r²SCAN gives gallium(III) oxide (Ga$_{2}$O$_{3}$) (C2/m, No. 12) (β-Ga2O3 structure, b < c < a, β = 104°, uniaxial compression along [010], all other stress components relaxed) (remark: past the first instability in r2SCAN) a smallest gallium–oxygen separation at maximum stress between atoms that were neighbours at zero strain of 1.8 Å and a maximum Ga–O bond length at peak stress (bonds as defined in the unstrained crystal) of 2.39 Å.